Calculated properties

Task: estimate the r²SCAN result for BaPtCd₂ (space group Cmcm).
Answer: elastic constant C44 18.7 GPa, elastic constant C55 34.5 GPa and elastic constant C66 24.3 GPa

Q: What does r²SCAN give for Ca₃Al₂Si₃ (space group Cmcm)?
A: The NN Si–Si separation is 2.33 Å, the first-neighbor distance r(Al–Si) is 2.48 Å and the first-neighbor distance r(Ca–Si) is 3.06 Å.

Q: What does r²SCAN give for Sc3Hf2In3 (space group Immm)?
A: The calculated electronic band gap is 0.00 eV.

Task: estimate the r²SCAN result for BaLa2ZnO5 (space group I4/mcm).
Answer: formation enthalpy -3.07 eV per atom

Task: estimate the r²SCAN result for Ta₄W₃Ru (space group Pmmm).
Answer: average atomic basin volume of tantalum from Bader analysis 14.3 Å^3, average atomic basin volume of tungsten from Bader analysis 18.7 Å^3 and average atomic basin volume of ruthenium from Bader analysis 18.8 Å^3

Q: What does r2SCAN+SOC give for CsIn₃ (space group I4̄m2)?
A: The magnitude of the valence-band spin splitting is 57 meV and the conduction-band spin splitting is 27 meV.

Q: What does r²SCAN give for Y10NiAl3 (space group P63/mmc)?
A: The size of the Al NMR quadrupolar coupling C_Q is 4.75 MHz and the highest-frequency Al NQR line is 1.27 MHz.

Q: What does r²SCAN give for La₄Ga₂Sn₅ (space group P2/m)?
A: The ε_1 at 633 nm is -0.03 and the absorptive part ε_2 of the complex permittivity for 633 nm light is 19.

Q: What does r²SCAN give for Ni₉ZnSn₂ (space group P4/mmm)?
A: The magnetization M is 0.17 Bohr magnetons per atom.

Task: estimate the r2SCAN+rVV10 result for Sr3SeS2 (space group Immm).
Answer: bulk modulus B 52 GPa

Task: estimate the r²SCAN result for La₂Ag₂Zn₁₅ (space group R3̄m).
Answer: electron occupation of the 5d subshell per lanthanum atom 3.2, lanthanum 5d band centre (filled states only, Fermi level at zero) -2.03 eV, electron occupation of the 4f subshell per lanthanum atom 0.2, lanthanum 4f band centre (filled states only, Fermi level at zero) -1.62 eV, electron occupation of the 4d subshell per silver atom 9.8 and silver 4d band centre (filled states only, Fermi level at zero) -5.23 eV

Q: What does r²SCAN give for Ba₄Cu₃ScO₉ (space group Pm3̄n)?
A: The CIE 1976 lightness is 35, the a* is 2, the b* (CIELAB color) is -8 and the metric chroma C*_ab is 9.